[unimolecular rate theory on CCSD(T)//PBE0-D3(BJ)] gaseous Ru(PhEt)(chd), 10 Pa in 100 Pa of N2, PhEt: ethylbenzene, chd: 1,3-cyclohexadiene (remark: the same calculation in ωB97M-V missed its lab check on main-group rates; faster routes may be missing): common logarithm of the upper bound to the total one-step unimolecular thermal decomposition rate in s⁻¹ at 100 °C = -27.2, common logarithm of the upper bound to the total one-step unimolecular thermal decomposition rate in s⁻¹ at 200 °C = -17.2, common logarithm of the upper bound to the total one-step unimolecular thermal decomposition rate in s⁻¹ at 300 °C = -10.7, common logarithm of the upper bound to the total one-step unimolecular thermal decomposition rate in s⁻¹ at 400 °C = -6.1, temperature for an upper-limit total one-step unimolecular decomposition rate of 0.01 s⁻¹ = 525 °C
[r2SCAN+rVV10//rev-vdW-DF2] O-transfer step from adsorbed CH3CO to the Cu(111) surface, CH3CO* → CH3C* + O* (remark: the same calculation in rev-vdW-DF2 missed its lab check): activation barrier relative to the adsorbed reactant = 1.58 eV
[transition-state theory on r2SCAN+rVV10] OH-terminated a-MoO3 (4.1 OH/nm²) as a model for molybdenum native oxide, reaction HfCp2Cl2 → Hf(C5H5)2Cl* + Cl* (HfCp2Cl2 = dichlorobis(cyclopentadienyl)hafnium), supercell area 1.46 nm², p_gas = 10 Pa (remark: this method missed its lab check on sticking probabilities; a higher saddle may lie on the way; no saddle was found; one patch of a glass that a learned potential made; the product can fall back, so it assumes a further step that takes 1 s; with estimated vibrations): log10 of the site-normalised net rate (s⁻¹) at 150 °C, parallel reactions not considered = -0.2, log10 of the site-normalised net rate (s⁻¹) at 250 °C, parallel reactions not considered = -3.0, log10 of the site-normalised net rate (s⁻¹) at 350 °C, parallel reactions not considered = -4.8, log10 of the site-normalised net rate (s⁻¹) at 450 °C, parallel reactions not considered = -6.2
[r2SCAN+rVV10] bare Mo(110) slab, reaction tBuCOOH → C5H9O2* + H* (by C-H scission; tBuCOOH = pivalic acid), slab cell with a surface area of 1.12 nm²: C–H separation at the saddle point for the bond that breaks = 1.63 Å, minimum possible magnitude of the transition state's imaginary frequency = 958 cm^-1
[rev-vdW-DF2] Al/Sc-terminated Al3Sc(111) with adsorbed AlCl3I: nearest-neighbour Cl_ads–Sc_surf distance = 2.66 Å, nearest-neighbour I_ads–Sc_surf distance = 3.14 Å, max. Al-Cl bond length (adsorbate) = 2.21 Å, intramolecular Al–I bond length of the adsorbed species = 2.69 Å
[PBEsol + Landauer transport] N at the (11-21)[1-100] symmetric tilt grain boundary in hcp Ru, interstitial, 1.19 solute atoms per nm² (remark: the same calculation in r2SCAN missed its lab check on pure metals' clean boundaries; may not be converged): increase in resistance-area product over the clean boundary = 0.067 fΩ m², RA = 0.465 fΩ m², 1 − T̄ (T̄ = mean electron transmission probability) = 42.0 %, area-normalised Landauer conductance, G/A = 0.9037 ×10¹⁵ S/m²
[PBEsol on rescaled r2SCAN geometries] RuAl (space group Pm-3m), F trapped at a vacancy of Al, F next to 2 Al and 2 Ru, one Ru atom moved from its own site to a site of Al (remark: not checked against measurements; the lone vacancy reconstructs, with one Ru atom moved from its own site to a site of Al): E_b of interstitial F to the vacancy (no ZPE, E_b > 0 for attraction) = 3.21 eV, trapping energy of interstitial fluorine at the vacancy (positive if trapping is favourable, including r2SCAN zero-point energy) = 3.23 eV
[harmonic transition-state theory on rev-vdW-DF2] CHNH2* dissociation to CHNH* + H* on Ni-terminated δ-Ni2Si(100) (cell axes ordered b < a < c) (remark: this method missed its lab check on barriers): log10 of the forward rate constant in s⁻¹ at 200 °C = 6.0, log10 of the forward rate constant in s⁻¹ at 300 °C = 7.3, log10 of the forward rate constant in s⁻¹ at 400 °C = 8.2, base-10 logarithm of the per-site reverse rate constant in s⁻¹ at 300 °C and unit coverages = 4.4
[r2SCAN ΔSCF] monoclinic hafnium oxide (space group P21/c), copper at an interstitial site, charge -1, atom: Cu with 4 O at 1.95 to 2.38 Å and 5 Hf at 2.54 to 2.81 Å, part of the defect (remark: such values missed their lab check, which had only other elements): Cu 2p core-level shift with respect to Cu_Hf in the -3 charge state = 2.43 eV, initial-state Cu 2p binding-energy shift with respect to the Cu_Hf defect with charge -3 = 3.15 eV, core-hole screening contribution to the Cu 2p binding-energy shift with respect to substitutional Cu_Hf with charge -3 = -0.72 eV
[r2SCAN+rVV10] H-covered Si(001)-2×1 with unrebonded SB steps, reaction SnCl4(g) + H* → SnCl3* + HCl(g) (exchange with a surface group; the two bonds swap partners) at a surface Si atom at a step's edge, 4.73 nm² cell: Sn-Si internuclear distance across the new bond in the optimized product structure = 2.63 Å
[r2SCAN ΔSCF] non-crystalline InGaZnO4 formed by cooling at 3 kelvin per picosecond, Zn atom (with a share of the trapped electrons; neighbours O at 1.95, 1.96 and 2.10 Å; nearest metal In at 2.49 Å; 3.08 Å from the defect) at interstitial H (charge -1; as a hydroxyl; nearest metals Ga at 2.3 Å, Zn at 2.5 Å, Zn at 2.6 Å, In at 3.0 Å and Zn at 3.1 Å) (remark: not checked against measurements; a learned potential made the glass; it may ionize in a larger cell; metals trap two of the electrons, and in HSE06 such forms are almost never as stable as charge +1; without the cell's charged background, about 0.2 eV higher per unit of positive charge): XPS chemical shift ΔE_b of the Zn 2p level relative to its mean in the defect-free film = -0.06 eV
[r²SCAN] Al (space group Fm-3m), under a constant hydrostatic tension of 2 GPa, in tension along [100], other stresses relaxed, stress and strain counted from the hydrostatic state: bond length d of the most stretched Al–Al pair at a tensile strain of 0% = 2.841 Å, bond length d of the most stretched Al–Al pair at a tensile strain of 1% = 2.851 Å, bond length d of the most stretched Al–Al pair at a tensile strain of 2.5% = 2.867 Å, bond length d of the most stretched Al–Al pair at a tensile strain of 5% = 2.895 Å, bond length d of the most stretched Al–Al pair at a tensile strain of 7.5% = 2.924 Å, bond length d of the most stretched Al–Al pair at a tensile strain of 10% = 2.956 Å
[r²SCAN] F on O's site in amorphous In-Zn oxide (In:Zn = 5:1), at an O site originally bonded to Zn at 1.93 Å, In at 2.10 Å, In at 2.14 Å (remark: a learned potential made the glass; not checked against measurements; one site in one model; the ion has left its site, so it's more like an interstitial near a neutral vacancy; in a larger cell the conduction band may take its electrons; includes a lasting rearrangement of the glass): trap depth E_c − E_t (+/-) = -1.44 eV
[PBE0-D3(BJ)//ωB97X-D3(BJ)] gas-phase dissociative ionization e⁻ + Sn(vinyl)3 → Sn(vinyl)2⁺ + C2H3 + 2 e⁻ (remark: not checked against measurements): 0 K thermochemical limit for the reaction = 9.47 eV
[ωB97M-V/SMD//B3LYP-D4] Si–O bond cleavage in Si(OH)3-OGa(OH)2(H2O) (gallium silicate cluster model) by HF in aqueous solution, 3 additional explicit water molecules, 1 M etchant, associative mechanism (remark: this method missed its lab check; the change with temperature is unreliable; the metal has fewer neighbors than in many solids, so may react far more easily than its film; the metal may hold too few waters; forms with a further bridge, which can be much lower, were left out): Gibbs free energy barrier at 80 °C (largest rise from the reactants or any preceding minimum) = 55.0 kJ/mol, base-10 logarithm of the per-bond Eyring rate in s⁻¹ at 80 °C and an etchant concentration of 1 mol L⁻¹ = 4.7
[r²SCAN] amorphous In-Ga-Zn-O (In:Ga:Zn = 2:1:1), O atom (bonded to 3 In and 1 Ga; to 2 In and 1 Ga without the defect; 2.70 Å from the defect) at an O vacancy (charge 0; the missing O was bonded to 3 In and 1 Ga; nearest metals In at 1.5 Å, In at 1.9 Å, Ga at 2.4 Å, In at 2.8 Å and Zn at 3.2 Å) (remark: not checked against measurements; a learned potential made the glass; includes a lasting rearrangement of the glass; with the core hole its sign may differ): initial-state contribution to the O 1s binding energy shift from the average over O atoms in the defect-free film = 0.00 eV, initial-state oxygen 1s core-electron binding energy minus that of the same atom without the defect = 0.30 eV
[LAK on r2SCAN geometries] amorphous In-Ga-Zn oxide (In:Ga:Zn = 1:3:2), H atom (neighbours Zn at 1.69 Å (which has 3 O), In at 2.03 Å (5 O); nearest O at 2.42 and 2.56 Å) at an O vacancy holding two H (charge 0; as two H on metals; the missing O was bonded to 1 In, 1 Ga and 2 Zn; nearest metals Zn at 1.7 Å, Ga at 1.9 Å, Zn at 2.3 Å, In at 2.4 Å and Zn at 3.5 Å) (remark: such values missed their lab check, which had only other elements; a learned potential made the glass): electric quadrupole coupling constant C_Q of the ²H nucleus = 0.058 MHz, asymmetry parameter η of the electric field gradient tensor = 0.03
[r2SCAN on HSE06 geometries] sinoite (disilicon dinitride oxide), tin substitutional on silicon, charge -1, spin 1/2, about C1 symmetry, nucleus: N with 2 Si at 1.68 to 1.69 Å and 1 Sn at 2.05 Å, 2.05 Å from the atom with the most spin (remark: this charge is never the stable one): ¹⁴N nuclear quadrupole coupling constant = -1.94 MHz, atomic spin population (Voronoi partitioning) = 0.049 electrons
[HSE06-D3(BJ)//r2SCAN+rVV10 with a CCSD(T) cluster correction] otherwise H-saturated Si(001)(2×1), reaction GeH3* + H* → GeH2* + H2(g) (elimination from an adsorbed fragment; the group's H leaves with the other site's H) at the two atoms of one dimer (Ge-GeH3 and Ge-H), lateral cell area of 2.36 nm² (remark: not checked against measurements; the path's product lies well above the lowest): reaction energy with products still adsorbed = 2.24 eV
[LAK on r2SCAN geometries] amorphous In-Ga-O with In:Ga = 1:5, O atom (bonded to 3 Ga; 3.98 Å from the defect) at interstitial H (charge -1; as H on metal; nearest metals Ga at 1.7 Å, Ga at 1.8 Å, Ga at 2.3 Å, Ga at 2.8 Å and In at 3.3 Å) (remark: such values missed their lab check; a learned potential made the glass; usually not the lowest form at this charge): oxygen-17 quadrupolar coupling C_Q = 5.18 MHz
[r2SCAN-D4//ωB97X-D3(BJ)] gas-phase dissociation FeCpCl(CO)2 → FeCp(CO)2 + Cl (remark: not checked against measurements): bond dissociation energy (BDE) at 0 K = 2.98 eV
[RPBE//rev-vdW-DF2] MoBr4 adsorbed on the (110) facet of Mo3Si with Si as the terminating layer (remark: the same calculation in rev-vdW-DF2 missed its lab check): E_ads (negative if bound) = -1.73 eV, formation energy with Mo(s), HBr(g) and H2(g) as reference states = -2.77 eV
[ωB97X-D3(BJ)] gaseous Pd(CO)3⁺, doublet, cation of: tricarbonylpalladium: zero-point energy correction = 0.606 eV, lowest harmonic vibrational wavenumber = 58 cm^-1, highest vibrational frequency in the harmonic approximation = 2332 cm^-1
[CCSD(T)//ωB97X-D3(BJ)] dissociative electron attachment to gas-phase La(NH2) giving NH2⁻ and La (remark: not checked against measurements; spin-contaminated; an atom's spin-orbit lowering may be too small): 0 K thermochemical limit for the reaction = 3.36 eV
[RPBE//rev-vdW-DF2] the reaction EtCpH* → (EtCp)* + H* on Ni(111), EtCpH: 1-ethylcyclopentadiene (remark: not checked against measurements): reaction energy relative to isolated adsorbed species, without coadsorbate interactions = -0.64 eV
[r2SCAN+rVV10//rev-vdW-DF2] the reaction SiCl3I* → SiCl2I* + Cl* on Si-terminated tetragonal WSi2(112) (remark: the same calculation in rev-vdW-DF2 missed its lab check): activation barrier relative to the adsorbed reactant = 0.78 eV, TS energy vs. gas-phase reactant = 0.24 eV
[detailed balance with unit sticking on r2SCAN+rVV10//rev-vdW-DF2] adsorbed SiF2I2 on silicon-terminated MoSi2(10-11) (hexagonal polymorph) (remark: the same calculation in rev-vdW-DF2 missed its lab check on binding energies): log10 of the desorption rate constant in s⁻¹ at 200 °C = 11.7, log10 of the desorption rate constant in s⁻¹ at 300 °C = 12.5, log10 of the desorption rate constant in s⁻¹ at 400 °C = 13.1
[HSE06] substitutional nitrogen impurity (N_O) in an amorphous oxide of In and Zn in the atomic ratio 1:5, at an O position whose bonds to Zn were 1.94, 1.96, 1.96 and 2.03 Å long before the defect was created (remark: a learned potential made the glass; not checked against measurements, and a related check on crystals missed; a single hole may be bound too weakly; one site in one model): defect correlation energy U_eff = -0.04 eV
[PBE0-D3(BJ)//ωB97X-D3(BJ)] gaseous RhO2, name: rhodium dioxide (remark: not checked against measurements): EA (vertical) = 2.50 eV, adiabatic electron affinity (AEA) = 2.57 eV
[LDA] layered hexagonal Al0.67Sc0.33N doped with 8.33 cat% B, held flat, epitaxially strained to the (0001) plane of the wurtzite phase at 0% biaxial strain, single Al28Sc16B4N48 SQS (remark: not checked against measurements): a-axis lattice constant = 3.229 Å, lattice constant c = 4.501 Å
[r²SCAN] m-zirconia, defect pair of a vacancy on the oxygen sublattice and a nitrogen substitutional on oxygen, charge state -1, at the O site coordinated by 4 Zr at 2.15–2.27 Å: atoms-in-molecules (AIM) charge of one oxygen atom 3.9 Å from the defect's center = -1.37 e, atoms-in-molecules (AIM) charge of one oxygen atom 4.0 Å from the defect's center = -1.36 e, atoms-in-molecules (AIM) charge of one oxygen atom 5.4 Å from the defect's center = -1.31 e
[r2SCAN-D4//ωB97X-D3(BJ)] gas-phase ion-pair formation e⁻ + MePO3H2 → CH3P(O)OH⁺ + OH⁻ + e⁻, parent molecule: methylphosphonic acid (remark: not checked against measurements): 0 K thermochemical limit for the reaction = 10.86 eV